Computed values

- aluminum antimonide (AlSb) (F-43m), niobium-on-aluminum substitution (NbAl): HSE06 shortest Nb–Sb bond length, q = +1 2.72 Å, off-centre displacement of the Nb atom at charge +1 0.13 Å, shortest Nb–Sb bond length, q = 0 2.73 Å, off-centre displacement of the Nb atom at charge 0 0.09 Å, shortest Nb–Al bond length, q = -1 2.85 Å, off-centre displacement of the Nb atom at charge -1 2.49 Å